formula & symmetry & method & absolute value of the nuclear quadrupole coupling constant of indium [MHz] & highest zero-field quadrupole resonance frequency of the In nuclei [MHz] & EFG tensor eigenvalue V$_{zz}$ for Ge [×10²¹ V/m²] & EFG asymmetry parameter η at the Ge site & absolute value of the nuclear quadrupole coupling constant of germanium [MHz] & highest zero-field quadrupole resonance frequency of the Ge nuclei [MHz] \\
\hline
Ge$_2$InSr$_2$ & P4/mbm & DFT (r2SCAN) & 144 & 24.0 & -15.5 & 0.33 & 73.6 & 12.2 \\